Simulation summary

We ran LAK on r2SCAN geometries on an O atom (bonded to 3 Ga; 2.31 Å from the defect) at interstitial H (charge +1; as a hydroxyl; nearest metals Ga at 2.3 Å, Ga at 2.4 Å, Ga at 2.5 Å, Ga at 2.5 Å and Ga at 3.1 Å) in amorphous GaZnO_x (Ga/Zn = 5/1) (remark: such values missed their lab check; a learned potential made the glass) and found that its ¹⁷O quadrupolar coupling constant C_Q is 4.30 MHz. When a surface Ga atom (bonded to 4 O, and to N of the adsorbate; 2.6 Å below the adsorbate-free surface's top heavy atom) beside intact adsorbed N2H4 on non-crystalline InGaZnO4 carrying 6.9 OH per nm² of surface (areal coverage of 0.86 per square nanometer) is calculated with PBEsol ΔSCF on r2SCAN+rVV10 geometries (remark: its lab check passed, but had no case like this; one small patch, and a learned potential made the glass; the surface is metastable, as it has a lower form; its calibration, in a metal, may not carry over), the Ga 2p3/2 core-electron binding energy (CEBE) from the adsorbate-free substrate's vacuum level on a scale anchored to one measured line is 1121.77 eV. When gaseous WI3⁺ (triplet, cation of: tungsten triiodide) is calculated with r2SCAN-D4//ωB97X-D3(BJ) (remark: the singlet is spin-contaminated, so the true gap may differ much; a ground state's spin is unsure), the ΔE(triplet → singlet) excluding zero-point energy is 0.13 eV. We ran RPBE on r2SCAN geometries on a struck Al lattice atom in AlN (space group P63mc, No. 186) (wurtzite-type, 192-atom supercell at 0 K, one trajectory with recoil energy 20.6 eV, recoil atom 4-fold coordinated by N, moving toward one bonding partner ~3° off their bond axis, 3° from head-on with a bonding partner, polar angle 108° from c, N atom 1.9 Å along the launch line and 0.1 Å off it) (remark: not checked against measurements) and found that its excess potential energy ΔE_pot over the pristine lattice at the trajectory's highest-energy snapshot is 15.20 eV. We ran rev-vdW-DF2 on cyclo[C(CH2CH3)(O)CHCHCHCH]_ad → CH3CH2C(O)CHCHCHCH_ad on the (110) surface of Mo (remark: not checked against measurements) and found that its reaction energy for separately adsorbed reactants and products is -0.41 eV. When the reaction H2* + I* → HI* + H* on Si-terminated TiSi(210) (axes b < c < a) is calculated with harmonic transition-state theory on optB88-vdW//rev-vdW-DF2 (remark: the same calculation in rev-vdW-DF2 missed its lab check on barriers), the log10 of the forward rate constant in site⁻¹ s⁻¹ at 200 °C and unit coverages is -1.4, the log10 of the forward rate constant in site⁻¹ s⁻¹ at 300 °C and unit coverages is 1.1, the log10 of the forward rate constant in site⁻¹ s⁻¹ at 400 °C and unit coverages is 2.8 and the log10 of the reverse rate constant in s⁻¹ at 300 °C, per site at unit coverages is 10.1. We ran binary-encounter-Bethe (BEB) theory on Hartree-Fock orbitals with an ωB97M-V threshold on gaseous SnH2(iPr) (name: dihydrido(isopropyl)tin) (remark: not checked against measurements) and found that its peak total electron-impact ionisation cross-section is 13.2 Å² and its electron energy E_max at peak ionization cross section is 65 eV. We ran RPBE//rev-vdW-DF2 on the reaction [CoCl2]2(g) + 2 SiH2Cl2(g) → Co2Si(s) + SiCl4(g) + 4 HCl(g) (remark: this method missed its lab check, putting depositions too far uphill) and found that its ΔE_elec of reaction is -1.90 eV, its Gibbs reaction energy at 200 °C, all gases at 1 bar each is -2.62 eV, its Gibbs reaction energy at 300 °C, all gases at 1 bar each is -2.76 eV and its Gibbs reaction energy at 400 °C, all gases at 1 bar each is -2.90 eV. We ran r2SCAN+rVV10 on AlN (wurtzite), Zn content 12.5% and Ti content 12.5% of cation sites (zero external stress, random alloy modelled by one Al36Zn6Ti6N48 SQS) and found that its c-axis longitudinal speed of sound under open-circuit conditions is 9.44 km/s. We ran r2SCAN on a nitrogen-on-oxygen substitution (NO) in m-HfO2 (3-fold Hf-coordinated O site, mean distance 2.08 Å, total magnetic moment 1 μB for q = +6 and 0 μB for q = +5, metastable configuration for q = +5) (remark: it has rearranged away from the named sites; an unsure charge correction; one charge would lose its carrier to a band; such values missed their lab check) and found that its accepting-mode phonon energy ħΩ for charge state +6, along the +6/+5 configuration coordinate is 27 meV, its reorganisation energy λ for q = +5, starting at the q = +6 equilibrium geometry is 1.77 eV, its mean number of phonons emitted (Huang–Rhys factor) on relaxing in charge state +5 from the charge +6 geometry is 48, its accepting-mode phonon energy ħΩ for charge state +5, along the +6/+5 configuration coordinate is 34 meV and its full width at half maximum of the emission band at 0 K for electron capture at charge +6 is 0.59 eV. We ran transition-state theory on ωB97M-V//PBE0-D3(BJ) with Lindemann falloff on the gas-phase reaction Sc(MeCp)3 → Sc(cyclo[C(CH2)CHCHCHCH])(MeCp) + cyclo[C(CH3)CHCH2CHCH] (remark: this method missed its lab check on main-group rates; the saddle lies below the separated products; a bond opens before this saddle, over an unknown barrier) and found that its log k upper limit (base 10, k in s⁻¹) at 300 °C and 100 Pa N2 is -5.5. When a C atom (bonded to H, O and 2 C) of intact adsorbed iPrOH on CoSi2(111) (bare, Si-Co-Si termination) (areal coverage of 0.91 per square nanometer) is calculated with PBEsol ΔSCF on r2SCAN+rVV10 geometries (remark: not checked against measurements), the core-level C 1s binding-energy shift (relative to C bonded to H, O and 2 C in gaseous iPrOH, after adding the adsorbate-free surface's work function) is -0.29 eV. We ran r2SCAN with semicore states on an O atom (bonded to 2 In and 1 Ga at 1.80 to 2.19 Å) in amorphous In-Ga-Zn oxide (In:Ga:Zn = 2:1:1) (defect-free, quenched sample 7) (remark: such values missed their lab check; a learned potential made the glass) and found that its ¹⁷O quadrupolar coupling constant C_Q is 5.61 MHz. When reacted HBr (split into Br (on Ta) and H (on Ta)) on distorted cubic TaN(100) without adsorbates (areal coverage of 0.65 per square nanometer) is calculated with r2SCAN on r2SCAN+rVV10 geometries (remark: the thin slab distorts; the surface is metastable, as it has a lower form; other products may be lower), the post-adsorption work function φ is 3.95 eV. We ran optB88-vdW//rev-vdW-DF2 on splitting of chemisorbed CH3CH2CHC into adsorbed CH3CHCHC and a hydrogen adatom on Si-terminated WSi2(112) with the tetragonal structure (remark: not checked against measurements) and found that its reaction energy for separately adsorbed reactants and products is -0.64 eV. When the gas-phase reaction TiCp(OMe)3 + HF → TiCpF(OMe)2 + MeOH is calculated with PBE0-D3(BJ), the modulus of the imaginary harmonic frequency of the transition structure is 314 1/cm, the length of the F-H bond being cleaved at the first-order saddle point is 1.148 Å, the length of the Ti-O bond being cleaved at the first-order saddle point is 2.034 Å, the O-H distance of the forming bond at the TS is 1.172 Å and the Ti-F distance of the forming bond at the TS is 2.368 Å. When Mo in place of one Ru atom 2.1 Å below the Ru(0001) surface is calculated with RPBE on rescaled rev-vdW-DF2 geometries (remark: the same calculation in rev-vdW-DF2 missed its lab check on pure metals), the Mo-for-Ru substitution energy vs. solid molybdenum and ruthenium is -0.60 eV and the energy change on moving the impurity to this site from an equivalent site 4.2 Å below the surface is -0.39 eV. When gaseous SiH3(OH) (name: silanol) is calculated with binary-encounter-Bethe (BEB) theory on Hartree-Fock orbitals with an ωB97M-V threshold (remark: not checked against measurements), the ⟨σ_ion v⟩ for Maxwellian electrons at kT_e = 2 eV is 7.6e-17 m³/s, the ⟨σ_ion v⟩ for Maxwellian electrons at kT_e = 3 eV is 8e-16 m³/s, the ⟨σ_ion v⟩ for Maxwellian electrons at kT_e = 5 eV is 6.3e-15 m³/s and the ⟨σ_ion v⟩ for Maxwellian electrons at kT_e = 10 eV is 3.7e-14 m³/s. We ran HSE06 + Boltzmann transport with a constant mean free path on C14 MoBe2 (after r2SCAN structural relaxation) (remark: the same calculation in r2SCAN missed its lab check; the mean Hall coefficient's sign depends on the scattering that is assumed) and found that its initial slope dρ_H/dB of the ordinary Hall resistivity for B ∥ a at 295 K (negative if electron-like) is 1.43 ×10⁻¹⁰ m³/C, its low-field ordinary Hall coefficient R_H at 295 K for B ∥ c is 3.01 ×10⁻¹⁰ m³/C and its direction-averaged ordinary low-field Hall coefficient R_H at 295 K (negative for electrons) is 1.96 ×10⁻¹⁰ m³/C. When the aqueous conversion of [Ce(C10H12N2O8)(H2O)2]⁻ (distorted dodecahedral, doublet, ligand bound by 2 amine N and 4 carboxyl O) to [Ce(C10H12N2O8)]⁻ (octahedral, doublet, ligand bound by 2 amine N and 4 carboxyl O) (balanced by liquid water; ligand, in any protonation state: ethylenediaminetetraacetate) is calculated with PBE0-D3(BJ)/SMD//B3LYP-D4 with no outer waters (remark: not checked against measurements), the standard Gibbs energy change at 25 °C is 5.9 kJ mol⁻¹. We ran r2SCAN+rVV10 on Au single atom on free-standing 1L h-BN with a four-atom vacancy cluster (one N plus three neighbours) terminated by 6 H, one per rim atom (saddle-point geometry for through-sheet diffusion) and found that its deformation energy, E_def, of the 2D sheet is 0.68 eV. When an In atom (bonded to 6 O at 2.08 to 2.36 Å) in non-crystalline In–Ga–Zn oxide with [In]:[Ga]:[Zn] = 10:1:1 (quenched structure 1, no defects) is calculated with r2SCAN with semicore states (remark: such values missed their lab check, which had only other elements; a learned potential made the glass), the ¹¹⁵In quadrupole coupling C_Q (eQV_zz/h) is -243 MHz. When germanium-doped tetragonal-phase Hf0.5Zr0.5O2 (P42/nmc), doping level 6.25% of cation sites (in-plane lattice fixed to the polar phase's (111) plane at -3% biaxial strain, most stable orientation of this phase, one Hf15Zr15Ge2O64 special quasirandom structure) is calculated with PBEsol (remark: the same calculation in r2SCAN+rVV10 missed its lab check; the tetragonal cell is distorted, and is tetragonal only on average), the energy relative to the antipolar Pbca film is -35.5 meV per formula unit. When an O atom (bonded to 1 In and 3 Zn at 1.99 to 2.22 Å) in non-crystalline In–Ga–Zn oxide with [In]:[Ga]:[Zn] = 1:3:6 (quenched structure 2, no defects) is calculated with LAK on r2SCAN geometries (remark: such values missed their lab check; a learned potential made the glass), the ¹⁷O quadrupolar coupling constant C_Q is 3.08 MHz. We ran ωB97M-V//ωB97X-D3(BJ) on dissociative ionization of gaseous HfBr by electron impact to form Hf⁺ + Br + 2 e⁻ (remark: not checked against measurements; includes a large, rough spin-orbit shift; spin-contaminated; an atom's spin-orbit lowering may be too small) and found that its minimum energy thermochemically required for the reaction at 0 K is 10.72 eV. When an In atom (neighbours O at 2.07, 2.09, 2.12, 2.17 and 2.35 Å; nearest metal Zn at 2.95 Å; 4.14 Å from the defect) at an O vacancy (charge +1; the missing O was bonded to 4 In; nearest metals In at 1.9 Å, In at 2.1 Å, In at 2.1 Å, In at 2.5 Å and Zn at 3.2 Å) in non-crystalline In–Ga–Zn oxide with [In]:[Ga]:[Zn] = 5:1:3 is calculated with HSE06 on r2SCAN geometries (remark: not checked against measurements; a learned potential made the glass; the structure isn't a minimum in HSE06; it may ionize in a larger cell; this method's Ga and In couplings were 30 to 70% too small in two measured radicals; the isotropic part lacks core polarization; this form is never the stable one in HSE06), the Fermi contact term for ¹¹⁵In is 92.0 MHz, the ¹¹⁵In A-tensor principal value (smallest by absolute value) is 89.0 MHz, the ¹¹⁵In HFCC (intermediate-magnitude principal component) is 89.0 MHz and the ¹¹⁵In HFCC (largest-magnitude principal component) is 98.0 MHz. When dissociative electron attachment to gas-phase P2H4 yielding PH2⁻ + PH2 (parent molecule: diphosphane) is calculated with CCSD(T)//ωB97X-D3(BJ) (remark: not checked against measurements), the minimum energy thermochemically required for the reaction at 0 K is 1.15 eV. When the gas-phase ion-pair formation e⁻ + Mo(PhEt)(CO)2 → Mo(PhEt)(CO)⁻ + CO⁺ + e⁻ (PhEt: ethylbenzene) is calculated with ωB97M-V//ωB97X-D3(BJ) (remark: not checked against measurements), the minimum energy thermochemically required for the reaction at 0 K is 15.48 eV. When the dissociation of adsorbed PF2 into adsorbed PF and F on the Al/Co-terminated CoAl(110) surface is calculated with rev-vdW-DF2, the transition-state P–F bond length for the bond being broken is 2.16 Å, the magnitude of the TS imaginary frequency with the slab atoms held fixed is 67 1/cm, the Bader charge on the adsorbate in the transition state (net) is -1.06 e and the ΔE_ZPE‡ for the forward reaction is -0.03 eV. We ran r2SCAN on an antimony-on-yttrium substitution (SbY) in YAG (Y3Al5O12) and found that its net atomic charge of Sb from Bader analysis, defect charge state +2 is 2.91 e, its net atomic charge of Sb from Bader analysis, defect charge state +1 is 2.38 e and its net atomic charge of Sb from Bader analysis, defect charge state 0 is 1.97 e. We ran HSE06 on r2SCAN geometries on a Zn atom (bonded to 4 O; 2.90 Å from the defect) at an O vacancy holding one H (charge +1; as H on metal; the missing O was bonded to 1 In and 2 Zn; nearest metals Zn at 1.8 Å, In at 2.0 Å, Zn at 2.8 Å, Zn at 2.9 Å and Zn at 3.0 Å) in non-crystalline In–Ga–Zn oxide with [In]:[Ga]:[Zn] = 1:1:2 (remark: such values missed their lab check; a learned potential made the glass) and found that its ⁶⁷Zn C_Q is 28.2 MHz. We ran rev-vdW-DF2//r2SCAN+rVV10 on the reaction O-H* + WF6 → O-WF5* + HF at a full inhibitor layer of bis(dimethylamino)dimethylsilane (bound by SiMe2(NMe2)2 + H* → SiC4H12N* + C2H7N; 2.1 per nm²), less one molecule per cell, on non-crystalline SiO2 with 4.1 surface OH groups per square nanometer (A = 1.45 nm² per cell) (remark: not checked against measurements; one patch of a glass that a learned potential made; the reference layer relaxed to a lower form; the slab has a lower form) and found that its saddle-point energy relative to the isolated reactants is 0.79 eV, its activation energy E_a referenced to the adsorbed state is 1.11 eV, its increase in TS energy caused by the inhibitor, relative to the uninhibited surface, each at its best site is 0.59 eV, its ΔE, separated reactants → adsorbed products is 0.52 eV and its reaction energy from the separated reactants to the separated products is 0.54 eV.